r²SCAN+rVV10 on rescaled rev-vdW-DF2 geometries gives substitutional Rh at a site 3.8 Å below the Ir(100) surface (remark: the same calculation in rev-vdW-DF2 missed its lab check on pure metals; the real surface reconstructs, unlike this one) a formation energy of substitutional Rh on the Ir site (referenced to the elemental solids) of -0.10 eV.

HISS predicts that a vacancy of Al next to a vacancy of N in wurtzite AlN [P63mc] (net spin 0 μB at charge +2 and 1 μB at charge +1) (remark: the spin is unsure; may be a broken-symmetry spin state; such values missed their lab check) has a ΔE_rel at q = +2, initial geometry q = +1 of 0.87 eV, a Huang–Rhys S of the final charge state +2 after a vertical transition at the geometry of charge state +1 of 13, an effective mode energy in charge state +2, one-dimensional +2/+1 configuration coordinate of 59 meV, a ΔE_rel at q = +1, initial geometry q = +2 of 0.90 eV, a Huang–Rhys S of the final charge state +1 after a vertical transition at the geometry of charge state +2 of 13 and an effective mode energy in charge state +1, one-dimensional +2/+1 configuration coordinate of 62 meV.

r²SCAN gives dissolved Cr in V2N [P-31m] (rich limits set by the pure elements or spontaneous vacancies, ignoring other compounds) (remark: not checked against measurements) an equilibrium E_a for interstitial diffusion from the ground-state site, V-rich of 4.84 eV and an equilibrium E_a for interstitial diffusion from the ground-state site, N-rich of 6.49 eV.

one-shot HSE06 on r²SCAN+rVV10 orbitals and geometries gives a Pca2_1 Hf0.5Zr0.5O2 (001) slab in vacuum (4 cation layers) (polar axis along c, alternating Hf and Zr planes, 2 H2O adsorbed per 26 Å² surface cell on each side) (remark: the same calculation in r2SCAN+rVV10 missed its lab check; includes the effect of the field from its faces' net charge; it may have no barrier to the lower form; rough, as the bare film leaves this phase; only metastable) an integral adsorption energy per H2O, starting from the uncovered film (negative for exothermic uptake) of -1.045 eV.

HSE06 on r²SCAN geometries predicts that an O atom (neighbours Ga at 1.85 Å (which has 4 O), In at 2.10 Å (6 O), In at 2.18 Å (3 O); 3.72 Å from the defect) at an O vacancy holding one H (charge 0; as H on metal; the missing O was bonded to 1 In, 1 Ga and 1 Zn; nearest metals In at 2.1 Å, Zn at 2.1 Å, Ga at 3.0 Å, Ga at 3.5 Å and Zn at 3.7 Å) in low-density non-crystalline InGaZnO4 (mass density 4.75 g/cm³) (remark: a learned potential made the glass; this form is never the stable one in HSE06) has a s-orbital spin population in the atom's PAW sphere of 0.008 electrons and a p-orbital spin population in the atom's PAW sphere of 0.051 electrons.

DD-r²SCAN predicts that a complex of K in an interstitial position and substitutional Ga on the Si site (K_i–Ga_Si) in α-quartz SiO2 (global-minimum configuration found for each charge state) (remark: depends on the cell's size; not checked against measurements) has an Ω_rel at q = 0 of 47.6 Å³, a slope of the defect formation energy versus biaxial strain in the (001) plane (tensile positive) for charge state 0 of -224 meV/%, a dE_f/dε for uniaxial stress ∥ [100] (ε > 0 in tension, q = 0, min. over orientations) of -138 meV/% and a rate of change of the formation energy with uniaxial-stress tensile strain along [100], q = 0, highest value over orientations of -63 meV/%.

HSE predicts that a complex of F in an interstitial position and substitutional F on the C site (F_i–F_C) in 4H-SiC [P63mc] (quasi-cubic C site, spin moment 0 μB in charge state +2 and 1 μB in charge state +1) has an ε(+2/+1) − E_v of 2.29 eV and an E_c − ε(+2/+1) of 0.85 eV.

r²SCAN+rVV10 gives one Ne atom in amorphous phase of TiSi2O6 (at one cell's bottleneck, in a ring of 2 Ti, 4 Si and 6 O atoms, centred 1.91 Å from the nearest atom of the undisturbed glass, closest contact Ne to O 2.45 Å) (remark: a learned potential made the glass) a site-to-site jump distance across the barrier of 3.7 Å, a max net atomic shift over the hop (glass atoms only) of 0.2 Å, an energy barrier for that single jump from its higher-energy side at coarser settings of 0.30 eV and an energy barrier for that single jump from its lower-energy side at coarser settings of 0.32 eV.

r²SCAN gives interstitial Mg in amorphous Ga2O3 (q = +2 e, averaged over the simulation cells) (remark: a learned potential made the glass) an atoms-in-molecules charge of Mg in the pre-migration state of 1.77 e, a net spin moment at the initial site of the migration path of 0.0 μB, a nearest-neighbor distance of Mg in the initial state of migration of 1.98 Å and a strain energy of the amorphous host at the initial state of the hop of 2.66 eV.

HSE gives substitutional vanadium on the Zr site in monoclinic ZrO2 [P21/c] (net magnetization 1 μB (q = +2), 0 μB (q = +1)) (remark: the same atoms are lower as another defect; the host also self-traps holes; from an extrapolated curve; such barriers missed their lab check, and real ones can be far lower) a nonradiative hole capture barrier in the Marcus approximation, charge state +1 before capture of 0.12 eV.

RPBE on r²SCAN+rVV10 geometries gives one Pt adatom on 2% biaxially tensile-strained free-standing monolayer 1H-MoS2 with two S vacancies, one on each face, as near as they can be (remark: not checked against measurements; the top is a crossing of two electronic states; leaving the opening costs more) a trans-sheet penetration energy barrier measured from the as-landed position of 1.81 eV.

RPBE on r²SCAN geometries predicts that Ca diffusing by the vacancy mechanism in trigonal Nb2N [P-31m] (on the Nb sublattice, in a pair with one Nb vacancy) (remark: not checked against measurements; activation energies built on it missed their lab check) has an activation energy for migration within the (001) plane of 3.39 eV, an upper limit on the migration energy for diffusion in all three dimensions of 3.66 eV and a maximum saddle-point energy of the dopant-moving jumps, with the lowest dopant–vacancy pair as zero of 1.71 eV.